Calculated properties

Crystal, Case, Method, Remark, Result
an adlayer of CH3O on Si-terminated Mo3Si(110), 1.35 nm² cell, optB88-vdW//rev-vdW-DF2, "not checked against measurements; the surface itself rearranges; at best metastable in rev-vdW-DF2; may be far too high, as forms that rebuild the surface were set aside", "mean formation energy per adsorbate at 13.3 per nm², referenced to CH4(g), H2O(g) and H2(g) 0.90 eV; mean formation energy per adsorbate at 14.0 per nm², referenced to CH4(g), H2O(g) and H2(g) 1.15 eV"
Cl-covered Co(0001) surface (atomic Cl adlayer), slab area 0.85 × 10⁻¹⁴ cm² per cell, RPBE//rev-vdW-DF2, not checked against measurements, "E_form per adsorbate (mean, 1.2 nm⁻², Cl2(g) reference) -1.90 eV; E_form per adsorbate (mean, 2.4 nm⁻², Cl2(g) reference) -1.88 eV; E_form per adsorbate (mean, 4.7 nm⁻², Cl2(g) reference) -1.86 eV; E_form per adsorbate (mean, 5.9 nm⁻², Cl2(g) reference) -1.81 eV; E_form per adsorbate (mean, 7.1 nm⁻², Cl2(g) reference) -1.73 eV; E_form per adsorbate (mean, 8.2 nm⁻², Cl2(g) reference) -1.65 eV"
an adlayer of CN on Ru(10-15), 1.35 nm² cell, RPBE//rev-vdW-DF2, "the surface itself rearranges; a forced packing, past saturation", "mean formation energy per adsorbate at 17.7 per nm², referenced to CH4(g), NH3(g) and H2(g) 3.65 eV"
an adlayer of atomic H on Rh(111), 1.01 nm² cell, optB88-vdW//rev-vdW-DF2, -, "E_form per adsorbate (mean, 13.9 nm⁻², H2(g) reference) -0.43 eV; E_form per adsorbate (mean, 15.9 nm⁻², H2(g) reference) -0.43 eV; E_form per adsorbate (mean, 19.9 nm⁻², H2(g) reference) -0.29 eV; E_form per adsorbate (mean, 23.8 nm⁻², H2(g) reference) -0.20 eV"
CH3C overlayer on Mo(111), slab area 1.2 × 10⁻¹⁴ cm² per cell, rev-vdW-DF2, -, "average formation energy per adsorbed species at 8.3 per square nanometre, relative to CH4 and H2 in the gas phase 1.39 eV"
adlayer of Me-amd on Si-terminated NiSi2(111), "1.15 nm² cell, Me-amd: N,N'-dimethylacetamidinate", r2SCAN+rVV10//rev-vdW-DF2, not checked against measurements, "mean formation energy per adsorbate at 0.9 per nm², referenced to CH4(g), NH3(g) and H2(g) 3.48 eV; mean formation energy per adsorbate at 1.7 per nm², referenced to CH4(g), NH3(g) and H2(g) 3.63 eV; mean formation energy per adsorbate at 2.6 per nm², referenced to CH4(g), NH3(g) and H2(g) 3.79 eV; mean formation energy per adsorbate at 3.5 per nm², referenced to CH4(g), NH3(g) and H2(g) 4.06 eV; mean formation energy per adsorbate at 4.3 per nm², referenced to CH4(g), NH3(g) and H2(g) 4.56 eV"
adlayer of atomic Si on Si-terminated C49-TiSi2(021) (axes a < c < b), slab area 1.36 × 10⁻¹⁴ cm² per cell, optB88-vdW//rev-vdW-DF2, not checked against measurements, "average formation energy per adsorbed species at 0.7 per square nanometre, relative to SiH4 and H2 in the gas phase -0.13 eV; average formation energy per adsorbed species at 3.7 per square nanometre, relative to SiH4 and H2 in the gas phase -0.38 eV; average formation energy per adsorbed species at 13.3 per square nanometre, relative to SiH4 and H2 in the gas phase -0.09 eV; average formation energy per adsorbed species at 15.5 per square nanometre, relative to SiH4 and H2 in the gas phase -0.03 eV"
CH3O adlayer on the Al-terminated RuAl (100) facet, slab area 1.07 × 10⁻¹⁴ cm² per cell, RPBE//rev-vdW-DF2, not checked against measurements; the surface itself rearranges, "mean formation energy per adsorbate at 9.3 per nm², referenced to CH4(g), H2O(g) and H2(g) 0.69 eV"
N(CH3)2 adsorbed on Si-terminated tetragonal MoSi2(112), slab area 1.24 × 10⁻¹⁴ cm² per cell, optB88-vdW//rev-vdW-DF2, "not checked against measurements; the surface itself rearranges; a forced packing, past saturation", "mean formation energy per adsorbate at 7.3 per nm², referenced to CH4(g), NH3(g) and H2(g) 1.79 eV"
an adlayer of atomic N on Ni-terminated δ-Ni2Si(100) (axes b < a < c), 1.05 nm² cell, rev-vdW-DF2, "not checked against measurements; the surface itself rearranges; at best metastable in rev-vdW-DF2; may be far too high, as forms that rebuild the surface were set aside", "E_form per adsorbate (mean, 11.5 nm⁻², N2(g) reference) 0.70 eV"
adlayer of CoCp on Al/Co-terminated CoAl(110), slab area 0.91 × 10⁻¹⁴ cm² per cell, optB88-vdW//rev-vdW-DF2, not checked against measurements; the program warned about an electronic state, "integral formation energy per adsorbate at 2.2 nm⁻², Co(s)/CH4(g)/H2(g) references 4.86 eV"
NH2 overlayer on Ni(111), slab area 0.85 × 10⁻¹⁴ cm² per cell, rev-vdW-DF2, not checked against measurements; at best metastable in rev-vdW-DF2, "average formation energy per adsorbed species at 14.2 per square nanometre, relative to NH3 and H2 in the gas phase 0.32 eV"
nitrogen adatom layer on the NiSi(111) surface exposing both nickel and silicon, slab area 1.16 × 10⁻¹⁴ cm² per cell, optB88-vdW//rev-vdW-DF2, "not checked against measurements; the surface itself rearranges; at best metastable in rev-vdW-DF2; lies above a mixture of thinner and denser layers in rev-vdW-DF2; may be far too high, as forms that rebuild the surface were set aside", "E_form per adsorbate (mean, 13.0 nm⁻², N2(g) reference) -0.53 eV"
N adatom layer on N/Ti-terminated TiN(100), slab area 1.07 × 10⁻¹⁴ cm² per cell, optB88-vdW//rev-vdW-DF2, not checked against measurements, "E_form per adsorbate (mean, 0.9 nm⁻², N2(g) reference) 1.03 eV"
an adlayer of atomic C on Al-terminated Al3Ta(110), 1.4 nm² cell, rev-vdW-DF2, not checked against measurements, "average formation energy per adsorbed species at 0.7 per square nanometre, relative to CH4 and H2 in the gas phase 2.57 eV"
nitrogen adatom layer on the IrAl(110) surface exposing both aluminum and iridium, slab area 1.02 × 10⁻¹⁴ cm² per cell, optB88-vdW//rev-vdW-DF2, not checked against measurements; the surface itself rearranges; lies above a mixture of thinner and denser layers in rev-vdW-DF2, "E_form per adsorbate (mean, 7.8 nm⁻², N2(g) reference) 0.19 eV; E_form per adsorbate (mean, 9.8 nm⁻², N2(g) reference) 0.22 eV"
adlayer of Me-amd on Ru/Si-terminated CsCl-type RuSi(110), "0.97 nm² cell, Me-amd: N,N'-dimethylacetamidinate", r2SCAN+rVV10//rev-vdW-DF2, "not checked against measurements; the surface itself rearranges; at best metastable in rev-vdW-DF2; a forced packing, past saturation", "mean formation energy per adsorbate at 5.1 per nm², referenced to CH4(g), NH3(g) and H2(g) 5.68 eV"
overlayer of NH2 on the N-terminated (10-11) surface of ε-TaN, slab area 1.12 × 10⁻¹⁴ cm² per cell, r2SCAN+rVV10//rev-vdW-DF2, not checked against measurements, "average formation energy per adsorbed species at 0.9 per square nanometre, relative to NH3 and H2 in the gas phase -2.09 eV; average formation energy per adsorbed species at 3.6 per square nanometre, relative to NH3 and H2 in the gas phase -2.03 eV; average formation energy per adsorbed species at 7.1 per square nanometre, relative to NH3 and H2 in the gas phase -1.60 eV; average formation energy per adsorbed species at 8.9 per square nanometre, relative to NH3 and H2 in the gas phase -1.36 eV; average formation energy per adsorbed species at 9.8 per square nanometre, relative to NH3 and H2 in the gas phase -1.21 eV; average formation energy per adsorbed species at 10.7 per square nanometre, relative to NH3 and H2 in the gas phase -1.06 eV"
"H/RhSi(011) with Si termination (MnP-type, b < a < c setting)", slab area 1.58 × 10⁻¹⁴ cm² per cell, r2SCAN+rVV10//rev-vdW-DF2, not checked against measurements; at best metastable in rev-vdW-DF2, "E_form per adsorbate (mean, 20.2 nm⁻², H2(g) reference) -0.15 eV"
CH3O adlayer on the Hf/N-terminated HfN(100) surface, slab area 1.03 × 10⁻¹⁴ cm² per cell, r2SCAN+rVV10//rev-vdW-DF2, not checked against measurements; the surface itself rearranges; lies above a mixture of thinner and denser layers in rev-vdW-DF2; the program warned about an electronic state, "mean formation energy per adsorbate at 10.7 per nm², referenced to CH4(g), H2O(g) and H2(g) -0.59 eV"
atomic H adlayer on the Sc/Si-terminated ScSi(010) surface (c < a < b), slab area 1.16 × 10⁻¹⁴ cm² per cell, rev-vdW-DF2, not checked against measurements; the surface itself rearranges; the program warned about an electronic state, "E_form per adsorbate (mean, 23.2 nm⁻², H2(g) reference) 0.09 eV"
an adlayer of atomic N on Si-terminated TaSi2(10-12), 1.53 nm² cell, rev-vdW-DF2, not checked against measurements; the surface itself rearranges, "E_form per adsorbate (mean, 3.9 nm⁻², N2(g) reference) -1.18 eV; E_form per adsorbate (mean, 5.9 nm⁻², N2(g) reference) -1.06 eV; E_form per adsorbate (mean, 7.9 nm⁻², N2(g) reference) -1.03 eV; E_form per adsorbate (mean, 9.8 nm⁻², N2(g) reference) -0.96 eV; E_form per adsorbate (mean, 15.7 nm⁻², N2(g) reference) -0.81 eV"
adlayer of atomic H on Al/Cu-terminated θ-CuAl2(101), slab area 1.41 × 10⁻¹⁴ cm² per cell, RPBE//rev-vdW-DF2, not checked against measurements; the surface itself rearranges, "E_form per adsorbate (mean, 14.9 nm⁻², H2(g) reference) 0.04 eV; E_form per adsorbate (mean, 17.1 nm⁻², H2(g) reference) 0.08 eV; E_form per adsorbate (mean, 23.4 nm⁻², H2(g) reference) 0.15 eV"
OH adlayer on the Si-terminated NbSi2 (10-12) facet, slab area 1.53 × 10⁻¹⁴ cm² per cell, optB88-vdW//rev-vdW-DF2, "not checked against measurements; the surface itself rearranges; at best metastable in rev-vdW-DF2; may be far too high, as forms that rebuild the surface were set aside", "average formation energy per adsorbed species at 19.6 per square nanometre, relative to H2O and H2 in the gas phase -0.96 eV"
(CH3)3CN adlayer on the Si-terminated Mo5Si3 (110) facet, slab area 1.01 × 10⁻¹⁴ cm² per cell, optB88-vdW//rev-vdW-DF2, not checked against measurements, "mean formation energy per adsorbate at 1.0 per nm², referenced to CH4(g), NH3(g) and H2(g) 1.35 eV; mean formation energy per adsorbate at 2.0 per nm², referenced to CH4(g), NH3(g) and H2(g) 1.33 eV; mean formation energy per adsorbate at 3.0 per nm², referenced to CH4(g), NH3(g) and H2(g) 1.66 eV; mean formation energy per adsorbate at 4.0 per nm², referenced to CH4(g), NH3(g) and H2(g) 1.89 eV"
Al adatom layer on Al/Sc-terminated Al3Sc(111), slab area 1.16 × 10⁻¹⁴ cm² per cell, rev-vdW-DF2, not checked against measurements, "average formation energy per adsorbed species at 0.9 per square nanometre, referred to solid aluminum 0.05 eV; average formation energy per adsorbed species at 13.8 per square nanometre, referred to solid aluminum -0.08 eV; average formation energy per adsorbed species at 16.4 per square nanometre, referred to solid aluminum -0.02 eV"
atomic N adsorbed on Si-terminated IrSi(011) (axes b < a < c), slab area 1.57 × 10⁻¹⁴ cm² per cell, RPBE//rev-vdW-DF2, not checked against measurements; the surface itself rearranges; the thin slab's top layer has slid, "E_form per adsorbate (mean, 10.8 nm⁻², N2(g) reference) 1.10 eV"
atomic Zr adlayer on the Si-terminated ZrSi2(021) surface (c < a < b), slab area 0.92 × 10⁻¹⁴ cm² per cell, RPBE//rev-vdW-DF2, "not checked against measurements; the surface itself rearranges; may be far too high, as forms that rebuild the surface were set aside", "average formation energy per adsorbed species at 14.2 per square nanometre, referred to solid zirconium 0.08 eV"
Cp adlayer on Si-terminated CoSi2(111), slab area 1.49 × 10⁻¹⁴ cm² per cell, rev-vdW-DF2, "not checked against measurements; a forced packing, past saturation", "average formation energy per adsorbed species at 6.1 per square nanometre, relative to CH4 and H2 in the gas phase 6.42 eV"
"O-adsorbed γ-TiAl(110), Al-terminated", slab area 1.37 × 10⁻¹⁴ cm² per cell, RPBE//rev-vdW-DF2, "not checked against measurements; the surface itself rearranges; may be far too high, as forms that rebuild the surface were set aside", "E_form per adsorbate (mean, 19.0 nm⁻², O2(g) reference) -4.09 eV"
adlayer of atomic Si on Si-terminated HfSi(210) (axes b < c < a), slab area 1.07 × 10⁻¹⁴ cm² per cell, r2SCAN+rVV10//rev-vdW-DF2, not checked against measurements; lies above a mixture of thinner and denser layers in rev-vdW-DF2, "average formation energy per adsorbed species at 3.7 per square nanometre, relative to SiH4 and H2 in the gas phase -0.09 eV; average formation energy per adsorbed species at 5.6 per square nanometre, relative to SiH4 and H2 in the gas phase -0.07 eV; average formation energy per adsorbed species at 7.5 per square nanometre, relative to SiH4 and H2 in the gas phase -0.10 eV; average formation energy per adsorbed species at 9.4 per square nanometre, relative to SiH4 and H2 in the gas phase -0.15 eV; average formation energy per adsorbed species at 11.2 per square nanometre, relative to SiH4 and H2 in the gas phase -0.16 eV; average formation energy per adsorbed species at 13.1 per square nanometre, relative to SiH4 and H2 in the gas phase -0.17 eV"
nitrogen adatom layer on the silicon-terminated (112) surface of the tetragonal polymorph of WSi2, slab area 1.24 × 10⁻¹⁴ cm² per cell, rev-vdW-DF2, "not checked against measurements; the surface itself rearranges; may be far too high, as forms that rebuild the surface were set aside", "E_form per adsorbate (mean, 12.1 nm⁻², N2(g) reference) -0.70 eV; E_form per adsorbate (mean, 12.9 nm⁻², N2(g) reference) -0.65 eV"